Simulation summary

rhombohedral Al2B2CaO7 in R32, substitutional Ge impurity at the Al site, 1 of 8 replaced by r2SCAN+rVV10 -> net spin moment of the cell 1 μB, largest spin moment on one atom 0.169 μB
trigonal Al3GaIn2P6 in P3m1, neutral missing P atom (site 1 of 6), 36 atoms per supercell by r2SCAN meta-GGA (remark: doubtful: the moment doesn't fit the electron count, so bands are partly filled on this k-mesh) -> net spin moment of the cell 0.875 μB, largest spin moment on one atom 0.103 μB